Calculated properties

Within DFT-r2SCAN, Ga<sub>4</sub>Si<sub>3</sub>O<sub>12</sub> (I-42d) is found to have a calculated density of 4.81 g/cm³, a signed distance to the hull of all other phases (positive above) of 51 meV atom⁻¹ and a cohesive energy (E<sub>coh</sub>) of 5.61 eV per atom.

Within DFT-PBEsol, YTh<sub>2</sub>H<sub>6</sub> (Immm) is found to have a calculated density of 8.13 g/cm³, a signed distance to the hull of all other phases (positive above) of 4 meV atom⁻¹ and a Fermi-level density of states of 0.20 per eV per atom.

KVMoO<sub>6</sub> (Cm) was studied in r²SCAN+rVV10, where its calculated density equals 3.64 g/cm³, its signed distance to the hull of all other phases (positive above) equals 71 meV atom⁻¹ and its cohesive energy (E<sub>coh</sub>) equals 5.53 eV per atom.

AsP (Fm-3m) was studied in DFT-r2SCAN, where its calculated density equals 5.07 g/cm³, its signed distance to the hull of all other phases (positive above) equals 215 meV atom⁻¹ and its Fermi-level density of states equals 0.32 per eV per atom.

Within DFT-r2SCAN, TiSnO3 (P-31c) is found to have a calculated density of 4.42 g/cm³, a signed distance to the hull of all other phases (positive above) of 11 meV atom⁻¹ and a cohesive energy (E<sub>coh</sub>) of 5.84 eV per atom.

Ti5C4O (I4/m) was studied in DFT-r2SCAN, where its calculated density equals 5.01 g/cm³, its signed distance to the hull of all other phases (positive above) equals 1 meV atom⁻¹, its cohesive energy (E<sub>coh</sub>) equals 7.08 eV per atom and its Fermi-level density of states equals 0.28 per eV per atom.

Within r²SCAN+rVV10, Sr2RuC18H18Br2Cl4 (P-1) is found to have a calculated density of 2.57 g/cm³, a signed distance to the hull of all other phases (positive above) of 85 meV atom⁻¹ and a cohesive energy (E<sub>coh</sub>) of 4.89 eV per atom.

Within DFT-r2SCAN, B<sub>2</sub>O<sub>3</sub>NH<sub>3</sub> (R3) is found to have a calculated density of 1.92 g/cm³, a signed distance to the hull of all other phases (positive above) of 43 meV atom⁻¹ and a cohesive energy (E<sub>coh</sub>) of 5.20 eV per atom.

Within DFT-r2SCAN, InS (Immm) is found to have a calculated density of 4.59 g/cm³, a signed distance to the hull of all other phases (positive above) of 11 meV atom⁻¹ and a cohesive energy (E<sub>coh</sub>) of 3.37 eV per atom. Experiment gives InS (Pnnm) a density of 5.18 g/cm³.

Cs2TlP7 (Cc) was studied in r²SCAN+rVV10, where its calculated density equals 3.69 g/cm³, its signed distance to the hull of all other phases (positive above) equals 16 meV atom⁻¹ and its cohesive energy (E<sub>coh</sub>) equals 3.24 eV per atom.

Ir3Ge2 (P-3m1) was studied in DFT-r2SCAN, where its calculated density equals 15.66 g/cm³, its signed distance to the hull of all other phases (positive above) equals 94 meV atom⁻¹, its cohesive energy (E<sub>coh</sub>) equals 6.00 eV per atom and its Fermi-level density of states equals 0.22 per eV per atom.

Within r²SCAN+U, MnPt<sub>3</sub>O<sub>6</sub> (Cmmm) is found to have a calculated density of 10.69 g/cm³ and a signed distance to the hull of all other phases (positive above) of -25 meV atom⁻¹.

Within r²SCAN+rVV10, ordered Sn<sub>0.5</sub>Si<sub>0.5</sub>S<sub>2</sub> (C2/m) is found to have a calculated density of 3.37 g/cm³, a signed distance to the hull of all other phases (positive above) of 50 meV atom⁻¹ and a cohesive energy (E<sub>coh</sub>) of 4.02 eV per atom.

Mo<sub>3</sub>Pd<sub>4</sub> (R-3) was studied in DFT-r2SCAN, where its calculated density equals 11.18 g/cm³, its signed distance to the hull of all other phases (positive above) equals 106 meV atom⁻¹, its cohesive energy (E<sub>coh</sub>) equals 4.72 eV per atom and its Fermi-level density of states equals 1.04 per eV per atom.

Nb<sub>2</sub>WO<sub>6</sub> (P4<sub>2</sub>/mnm) was studied in optB86b-vdW, where its calculated density equals 7.42 g/cm³, its signed distance to the hull of all other phases (positive above) equals 80 meV atom⁻¹ and its Fermi-level density of states equals 0.50 per eV per atom.

Within DFT-r2SCAN, BAsO<sub>3</sub> (P2<sub>1</sub>2<sub>1</sub>2<sub>1</sub>) is found to have a calculated density of 3.17 g/cm³, a signed distance to the hull of all other phases (positive above) of 41 meV atom⁻¹ and a cohesive energy (E<sub>coh</sub>) of 5.38 eV per atom.